DFT results

We ran r²SCAN on Y$_{2}$CoPt$_{3}$Ga$_{4}$ (space group P$\bar{4}$m2, tetragonal) and found that its states at Fermi level with spin-orbit coupling is 0.52 per eV per atom.

We ran r²SCAN on V2Co3Pt (space group Cmmm) and found that its states at Fermi level with spin-orbit coupling is 0.68 per eV per atom and its cohesive energy with spin-orbit coupling is 4.87 eV/atom.

We ran r²SCAN on Ag$_{6}$TaF$_{12}$ (space group R$\bar{3}$, rhombohedral) and found that its states at Fermi level with spin-orbit coupling is 0.34 per eV per atom.

When MnSbSe$_{2}$ (space group P2$_{1}$/m, monoclinic) is calculated with r2SCAN+rVV10, the states at Fermi level with spin-orbit coupling is 0.32 per eV per atom.

When Fe2Pd8Sn (space group C2/m) is calculated with r²SCAN, the states at Fermi level with spin-orbit coupling is 0.51 per eV per atom.

We ran r²SCAN on VNi3Pt4 (space group I4/mmm) and found that its states at Fermi level with spin-orbit coupling is 1.19 per eV per atom and its cohesive energy with spin-orbit coupling is 5.16 eV/atom.

We ran r²SCAN on Ba$_{2}$Pt$_{6}$AlP (space group R$\bar{3}$m, rhombohedral) and found that its states at Fermi level with spin-orbit coupling is 0.40 per eV per atom.

When Pd$_{3}$Sn$_{2}$As (space group Cmc2$_{1}$, orthorhombic) is calculated with r²SCAN, the states at Fermi level with spin-orbit coupling is 0.31 per eV per atom.